Simulation summary

## B5PAs3Sb in No. 160, neutral lithium interstitial, 40-atom supercell, referenced to the pure elements
DFT-HSE06 results
remark: doubtful: it includes the strain energy of another functional's geometry
ΔEf: 1.45 eV

## Pt12GaSn3 in P4/mmm, neutral Pt vacancy (site 5 of 5), 32-atom cell, from the pure elements
DFT-r2SCAN results
ΔEf: 0.55 eV